Computed values

formula; symmetry; case; method; remark; substitution energy [eV]
CdZn2S3; R3; substitutional Li impurity at the Zn site (Li_Zn) (site 2 of 2), 1 in 8; GGA-PBEsol; doubtful: it includes the strain energy of another functional's geometry; 0.44
ScN; I4/mmm; Si substituting for N, under -3% of biaxial strain in the (001) plane, 1 in 16; LDA; doubtful: it includes the strain energy of another functional's geometry; 8.30
rock-salt tin arsenide; -; substitutional Si impurity at the As site (Si_As), 1 in 16; GGA-PBE; -; 0.84
zinc-blende BeSe; F-43m; As substituting for Se, 1 in 27; TPSS; doubtful: it includes the strain energy of another functional's geometry; 2.62
TiNiSi2; P4/mmm; substitutional Ta impurity at the Ti site (Ta_Ti), 1 in 8; PET-OMat-S (machine-learned potential); -; 0.91
CdAs2 (cadmium diarsenide); I4122; substitutional Ga impurity at the Cd site (Ga_Cd), 1 in 8; rVV10; doubtful: it includes the strain energy of another functional's geometry; 0.10
TaMoSe4; P-6m2; substitutional Te impurity at the Se site (Te_Se) (next to 3 Ta), 1 in 16; r²SCAN; doubtful: it includes the strain energy of another functional's geometry; 0.93
Mg2GeSiN4; Pc; substitutional O impurity at the N site (O_N) (site 3 of 4), 1 in 16; GGA-PBE; -; -0.96
theta-aluminium oxide; -; substitutional Hg impurity at the Al site (Hg_Al) (6-fold site), 1 in 12; LDA; doubtful: it includes the strain energy of another functional's geometry; 9.22
Ge3Si7; Cm; substitutional B impurity at the Si site (B_Si) (site 2 of 7), 1 in 21; GGA-PBE; doubtful: it includes the strain energy of another functional's geometry; 0.93
CuPt-ordered GaAlAs2; R3m; Cd substituting for Ga, 1 in 7; LDA; doubtful: it includes the strain energy of another functional's geometry; 1.30
Cu2ScGaO4; P-3m1; substitutional Ti impurity at the Ga site (Ti_Ga), 1 in 4; PET-OMat-S (machine-learned potential); -; -2.39
NaAlSi; P4/nmm; substitutional Zn impurity at the Al site (Zn_Al), under +0.75% of biaxial strain in the (001) plane, 1 in 8; PET-OMat-S (machine-learned potential); -; 0.32
KBi2; I41/amd; substitutional Zr impurity at the K site (Zr_K), under +3.6% of biaxial strain in the (001) plane, 1 in 8; GGA-PBEsol; doubtful; 2.30
SrCd2PAs; P4mm; substitutional Ga impurity at the Cd site (Ga_Cd), 1 in 12; GGA-PBEsol; -; 0.40
defect chalcopyrite zinc gallium telluride; I-4; substitutional Cd impurity at the Ga site (Cd_Ga) (site 1 of 2), 1 in 10; PET-OMAD-S (machine-learned potential); -; 0.31
B1 vanadium monocarbide; -; substitutional Sc impurity at the vanadium site (Sc_V), 1 in 16; optB88-vdW; doubtful: it includes the strain energy of another functional's geometry; -0.08
Sn2Si5Ge7; Cm; substitutional Al impurity at the Si site (Al_Si) (site 3 of 5), 1 in 15; AM05; doubtful: it includes the strain energy of another functional's geometry; -0.09
Ga2AlN3; Cmc21; substitutional Pb impurity at the Al site (Pb_Al), 1 in 4; PBE+D3(BJ); doubtful: it includes the strain energy of another functional's geometry; 6.55
TaW3S6Te2; P3m1; substitutional Sb impurity at the Te site (Sb_Te) (9-fold site), 1 in 6; PBE+D3(BJ); -; 0.10
CdSiN2; R3m; Ag substituting for Cd, 1 in 7; MACE-MPA-0+D3(BJ) (machine-learned potential); -; 0.94
WTaTe4; P-6m2; substitutional Nb impurity at the W site (Nb_W), 1 in 4; GGA-PBE; doubtful: it includes the strain energy of another functional's geometry; -1.28
Be2Zn6S6TeSe; Pm; substitutional P impurity at the S site (P_S) (site 4 of 6), 1 in 12; GGA-PBEsol; -; 1.82
GaAlO3; R32; Ge substituting for Al, 1 in 8; MACE-MPA-0 (machine-learned potential); -; 4.21
Al2NP; P3m1; Hg substituting for Al (3-fold site), 1 in 18; GGA-PBEsol; doubtful: it includes the strain energy of another functional's geometry; 1.83
SiO2 (silicon dioxide); C2; substitutional As impurity at the O site (As_O) (site 3 of 5), 1 in 16; GGA-PBEsol; doubtful; 6.10
rock-salt titanium mononitride; -; substitutional H impurity at the N site (H_N), 1 in 16; PET-MAD-S 1.6 (machine-learned potential); -; 2.61
GeSb2S2Te2; R3m; substitutional Pb impurity at the Sb site (Pb_Sb) (next to 3 S and 3 Te), 1 in 8; LDA; -; -0.48
SrCuOS; Pm; As substituting for S (next to 1 Cu), 1 in 8; PET-OMat-S (machine-learned potential); -; 1.22
MoPt2Si3; Pmc21; Ge substituting for Si (next to 1 Mo, 5 Pt and 2 Si), 1 in 12; PET-OMat-S (machine-learned potential); -; 0.56
Ti2HfCN2; P3m1; substitutional Nb impurity at the Hf site (Nb_Hf), 1 in 4; PET-MAD-S 1.6 (machine-learned potential); -; 1.09
MgW; Cmmm; Ag substituting for Mg, under -1% of biaxial strain in the (010) plane, 1 in 18; PET-OMat-S (machine-learned potential); -; 0.04